Calculated properties

At the PBEsol ΔSCF on r2SCAN+rVV10 geometries level, a surface Cu atom (bonded to 8 Cu, and to C of the adsorbate; 0.1 Å above the adsorbate-free surface's top heavy atom; one of 2 alike) beside reacted InMe3 (split into CH3In (on Cu) and 2 × CH3 (on Cu)) on bare Cu(100) (coverage 0.99 per nm²) (remark: its lab check passed, but had no case like this; other products may be lower) shows a core-level Cu 2p3/2 binding energy (from the Fermi level, calibrated to one measured line) of 932.63 eV and a core-level Cu 2p3/2 binding-energy shift (relative to the substrate's own line) of -0.18 eV.